[r2SCAN+rVV10] amorphous SiO2 with a surface OH density of 4.1 nm⁻², band of the bend of OH bonded to Si (mixed with the Si-O stretch of OH bonded to Si; motion of the slab's own bonds; the higher in wavenumber of 2 such; one mode per cell) at the reacting site before the step O-H* + SiHCl3 → O-SiHCl2* + HCl, 1.5 nm² cell (remark: such values missed their lab check in r2SCAN+rVV10; one small patch, and a learned potential made the glass; less sure, as it couples to atoms that were held): ν̃_harm = 868 cm-1
[r2SCAN] reduced-density amorphous InGaZnO4 (ρ = 5.53 g cm⁻³), O atom (bonded to 1 In and 2 Ga; 3.33 Å from the defect) at an O vacancy holding one H (charge -1; as H on metal; the missing O was bonded to 2 In, 1 Ga and 1 Zn; nearest metals Zn at 1.9 Å, Ga at 2.0 Å, In at 2.6 Å, In at 2.8 Å and Ga at 3.2 Å) (remark: such values missed their lab check; a learned potential made the glass; metals trap two of the electrons, and in HSE06 such forms are almost never as stable as charge +1): ¹⁷O quadrupole coupling C_Q (eQV_zz/h) = 4.78 MHz, quadrupole asymmetry parameter η = 0.81